First-principles data

Q: What does r²SCAN with HSE06 band edges give for the Zn vacancy in cubic Zn7MgSe8 in F-43m, No. 216 (site 4b at 0.5 0.5 0.5, in the growth that favours it most)?
A: The defect formation enthalpy with the Fermi energy at midgap is 1.20 eV.

Task: estimate the r²SCAN+rVV10 with HSE06 band edges result for a S-on-Se antisite defect in trigonal MoSeS in P-3m1, No. 164 (in the growth that favours it most).
Answer: defect formation enthalpy with the Fermi energy at midgap -0.04 eV

Q: What does r²SCAN with HSE06 band edges give for Li on Be's site in LiBeN in P21/c (in the growth that favours it most)?
A: The defect formation enthalpy with the Fermi energy at midgap is 0.98 eV.

Task: estimate the r²SCAN with HSE06 band edges result for Cr incorporated on the Cd sublattice in tetragonal CdRb2CsH5 in I4/mcm, No. 140 (in equilibrium with the phases into which the crystal would decompose).
Answer: defect formation enthalpy with the Fermi energy at midgap 1.26 eV